crystal  symmetry  case  theory  remark  E_vac − E_VBM [eV]
ZrTiSnS6  R3  2D slab, 1-layer  rVV10  doubtful  6.6
Cs3IrH6(1 1 0)  Fm-3m  6.3-Å-thick slab  HSE06  -  3.5
CsClF(1 1 0)  I4/mmm  12.0-Å-thick slab  HISS  -  7.8
ZrTi2SnSe8  -  V_Se^{0} (next to 1 Sn and 2 Ti) in a sheet, periodic cell with 24 atoms  HSE06  doubtful  6.0